Computed values

With HSE06, we obtain for iron on the gallium site adjacent to scandium on the gallium site in GaN (charge +1, spin 2, about C1 symmetry, nucleus: N with 1 Fe at 1.94 Å and 3 Ga at 1.96 to 1.97 Å, 1.94 Å from the atom with the most spin, mean of 2 alike) an isotropic hyperfine parameter A_iso of ¹⁴N of 7.08 MHz, a nitrogen-14 anisotropic hyperfine parameter (A∥ − a)/2 of 1.59 MHz, a ¹⁴N quadrupole coupling constant e²qQ/h of -0.79 MHz, a nuclear quadrupole coupling asymmetry η of 0.79, a N↑ − N↓ in the atom's Voronoi cell of 0.162 electrons and an atomic s spin population ρ_s (PAW sphere) of 0.011 electrons. Calculations on vanadium on the aluminum site in AlN (charge 0, spin 1, about C3v symmetry, nucleus: N with 3 Al at 1.88 Å and 1 V at 2.01 Å, 2.01 Å from the atom with the most spin) with DD-PBE0 on HSE06 geometries yield an isotropic hyperfine parameter A_iso of ¹⁴N of -2.88 MHz, a nitrogen-14 anisotropic hyperfine parameter (A∥ − a)/2 of -0.44 MHz, a ¹⁴N quadrupole coupling constant e²qQ/h of 0.00 MHz and a N↑ − N↓ in the atom's Voronoi cell of 0.026 electrons. Calculations on rhenium on the silicon site in beta-Si3N4 (P6_3/m) (charge 0, spin 1/2, about Cs symmetry, nucleus: N with 2 Si at 1.72 Å and 1 Re at 2.04 Å, 2.04 Å from the atom with the most spin) with HSE06 yield an isotropic hyperfine parameter A_iso of ¹⁴N of -6.59 MHz, a nitrogen-14 anisotropic hyperfine parameter (A∥ − a)/2 of 0.91 MHz, a ¹⁴N quadrupole coupling constant e²qQ/h of -2.50 MHz, a nuclear quadrupole coupling asymmetry η of 0.18, a N↑ − N↓ in the atom's Voronoi cell of 0.032 electrons and an atomic s spin population ρ_s (PAW sphere) of -0.002 electrons. Calculations on magnesium on the boron site adjacent to the boron vacancy in BN (F-43m) (charge -1, spin 1/2, about C1 symmetry, nucleus: N with 4 B at 1.56 to 1.58 Å, 2.43 Å from the atom with the most spin) with DD-PBE0 on HSE06 geometries (remark: the ground state is unsure) yield an isotropic hyperfine parameter A_iso of ¹⁴N of 7.35 MHz, a nitrogen-14 anisotropic hyperfine parameter (A∥ − a)/2 of 2.69 MHz, a ¹⁴N quadrupole coupling constant e²qQ/h of 0.20 MHz and a N↑ − N↓ in the atom's Voronoi cell of 0.042 electrons.